First-principles data

With r2SCAN, we obtain for a Ga atom (bonded to 5 O; 2.34 Å from the defect) at interstitial H (charge +1; as a hydroxyl; nearest metals Ga at 2.3 Å, Ga at 2.4 Å, In at 2.5 Å, Ga at 3.0 Å and In at 3.0 Å) in amorphous In-Ga oxide (In:Ga = 1:2) (remark: not checked against measurements; a learned potential made the glass; without the cell's charged background, about 0.2 eV higher per unit of positive charge; with the core hole its sign may differ) an initial-state Ga 1s core-level binding energy shift relative to the Ga average in the defect-free film of -0.09 eV and an initial-state Ga 1s core-level binding energy shift relative to the same atom in the defect-free structure of 0.23 eV.
With HISS, we obtain for Mg-site Ti in periclase (magnesium oxide) (spin magnetic moments of 0 and 1 μB in charge states +2 and +1, respectively) (remark: such values missed their lab check) a relaxation energy in charge state +2, from the equilibrium geometry of charge state +1 of 1.38 eV, a SHR in charge state +2, from the geometry of charge state +1 of 17, an effective phonon energy ħΩ in charge state +2, along the +2/+1 configuration coordinate of 79 meV, a relaxation energy in charge state +1, from the equilibrium geometry of charge state +2 of 1.42 eV, a SHR in charge state +1, from the geometry of charge state +2 of 18 and an effective phonon energy ħΩ in charge state +1, along the +2/+1 configuration coordinate of 77 meV.
Calculations on polar orthorhombic (Pca21) HfO2 with Ce on 12.5% of the cation sites ((111) film at +2% biaxial strain, one quasi-random Hf28Ce4O64 cell, uniform polarization reversal with oxygen crossing the cation planes, through Pbcm) with r2SCAN (remark: not checked against measurements) yield a ferroelectric switching barrier of 183.1 meV per formula unit, an energy offset of the reversed-polarization state from the starting state, without dopant migration of -6.9 meV per formula unit and a c-axis spontaneous polarization, half the polarization change on switching of 76.6 μC/cm².
With LAK on r²SCAN geometries, we obtain for an O atom (bonded to 3 In and 1 Zn at 1.99 to 2.29 Å) in non-crystalline In–Ga–Zn oxide with [In]:[Ga]:[Zn] = 2:1:3 (defect-free, melt-quenched sample 4) (remark: such values missed their lab check; a learned potential made the glass) a ¹⁷O NMR quadrupolar coupling parameter C_Q of 2.44 MHz.
Calculations on gaseous Y(allyl)3⁺ (doublet, cation of: tris(allyl)yttrium) with ωB97X-D3(BJ) yield a charge on the Y atom from Hirshfeld population analysis (HPA) of 0.66 e, a least positive Hirshfeld charge on one allyl ligand of -0.04 e, a most positive Hirshfeld charge on one allyl ligand of 0.42 e, a Hirshfeld ρs(Y) of 0.08, a lowest Hirshfeld spin population on one allyl ligand of 0.01 and a highest Hirshfeld spin population on one allyl ligand of 0.89.
With r²SCAN on HSE06 geometries, we obtain for a pair made of Hf-site Ti and Zr-site La in HfZrO4 (HZO) [Pc] (polar orthorhombic phase, Hf and Zr in alternate (001) planes, charge -2, spin 1/2, about C1 symmetry, nucleus: Zr with 7 O at 2.05 to 2.26 Å, 3.47 Å from the atom with the most spin) (remark: not checked against measurements) an e²qQ/h (⁹¹Zr) of 30.3 MHz.
Calculations on gaseous Ni(NMe2) (name: (dimethylamido)nickel) with binary-encounter-Bethe (BEB) theory on G0W0 levels//ωB97X-D3(BJ) (remark: not checked against measurements) yield a maximum total electron ionization cross section σ_max of 13.9 Å² and an electron energy at the peak of the ionisation cross section of 83 eV.
With r2SCAN, we obtain for Si3Ge (P-4m2) with C on 1.04% of the Si sites (3.8×10²⁰ cm⁻³) (ordered alloy, periodic array of neutral dopants, site beside 4 Si, at the undoped r2SCAN lattice, site symmetry -42m, no spin-orbit coupling) (remark: not checked against measurements; another form is close in energy, and other methods may prefer it) a dopant-induced VB edge shift (host-core reference) of 0.000 eV, a Bloch character retained by the valence band edge of 98 %, a carbon character of the valence band edge of 0.6 %, a ΔE_CBM (doped minus undoped, host cores aligned) of -0.020 eV, a spectral weight retained by the conduction band edge of 98 % and a proportion of the CBM wavefunction residing on C of 0.0 %.
With rev-vdW-DF2, we obtain for the band of the O-H stretch of weakly hydrogen-bonded OH bonded to Si (the lower in wavenumber of 2 such; one mode per cell) at the reacting site before the step O-SiMe3* + AlMe2(OiPr) → O-AlMe(OiPr)* + SiMe4 (earlier: SiMe3(NMe2) binds at O-H and loses NMe2 as HNMe2) on low-cristobalite SiO2(101) (single-silanol coverage: 4.9 nm⁻²) (supercell cross-section 1.6 nm²) (remark: such values missed their lab check in r2SCAN+rVV10) a harmonic wavenumber of 3535 1/cm.
With transition-state theory on PBE0-D3(BJ) on r²SCAN+rVV10 geometries, we obtain for one Ar atom in amorphous MgSiO3 (remark: not checked against measurements; a learned potential made the glass; uncertain by an order of magnitude or more; a real film may be far more permeable; in some cells a lower path may be missing, or one of the path's saddles is unconfirmed, so the barrier may be too low) a decadic logarithm of the gas permeability coefficient in mol/(m s Pa), low-concentration limit, 25 °C, median of 5 model cells of -71.9, a decadic logarithm of the gas permeability coefficient in mol/(m s Pa), low-concentration limit, 200 °C, median of 5 model cells of -50.6, a decadic logarithm of the gas permeability coefficient in mol/(m s Pa), low-concentration limit, 400 °C, median of 5 model cells of -39.8 and a decadic logarithm of the gas permeability coefficient in mol/(m s Pa), low-concentration limit, 900 °C, median of 5 model cells of -28.9.
Calculations on a single Ag adatom on Cu(111) under 1.5% of biaxial compression with r²SCAN+rVV10 (remark: not checked against measurements) yield a lowest hopping diffusion barrier of 0.036 eV.
Calculations on a pair made of Ge-site Si and Ge-site Si in argutite (germanium dioxide) (charge state 0) with r2SCAN yield a Bader charge on a single O atom at 3.5 Å from the defect centre of -1.39 e, a Bader charge on a single Ge atom at 3.9 Å from the defect centre of 2.57 e and a Bader charge on a single Ge atom at 4.7 Å from the defect centre of 2.58 e.
With r²SCAN+rVV10 with HSE06 band edges, we obtain for C on Se's site in rhombohedral Bi2Se3 [R-3m] (on the 6c site with 3 Bi neighbours at a mean 2.85 Å) (remark: spin-orbit coupling matters here, and is left out; a charge may not be stable; this method missed its lab check) a (−/2−) defect level above the top of the valence band of 0.64 eV and a (−/2−) defect level below the bottom of the conduction band of 0.17 eV.
With RPBE//rev-vdW-DF2, we obtain for the dissociation of adsorbed CH3CH2I into adsorbed CH3CHI and H on Ru(0001) at an EtCp precoverage of 1.9 nm⁻² (cell cross-section 1.59 nm^2) (remark: not checked against measurements) a reaction energy with each species adsorbed separately of 1.80 eV.
Calculations on V-substituted 2H-MoTe2 (P63/mmc, 3.12% of Mo replaced, N_V = 4.1×10²⁰ cm⁻³) (layered bulk crystal, periodic neutral dopants, pristine r2SCAN+rVV10 cell, no SOC) with r²SCAN on r²SCAN+rVV10 geometries (remark: not checked against measurements; the sampled k-points may miss some valleys) yield a valence band maximum relative to the Fermi level in the undoped crystal with the same hole density and a uniform neutralising background of 0.120 eV.
Calculations on an In atom (bonded to 5 O and 1 H; to 6 O without the defect; 2.23 Å from the defect) at an O vacancy holding one H (charge +1; as H on metal; the missing O was bonded to 2 In, 1 Ga and 1 Zn; nearest metals Ga at 2.1 Å, In at 2.2 Å, Zn at 2.3 Å, In at 2.9 Å and Ga at 3.5 Å) in non-crystalline In–Ga–Zn oxide with [In]:[Ga]:[Zn] = 2:3:1 with r2SCAN (remark: not checked against measurements; a learned potential made the glass; without the cell's charged background, about 0.2 eV higher per unit of positive charge; with the core hole its sign may differ) yield an initial-state In 1s core-level binding energy shift relative to the In average in the defect-free film of 0.49 eV and an initial-state In 1s core-level binding energy shift relative to the same atom in the defect-free structure of 0.36 eV.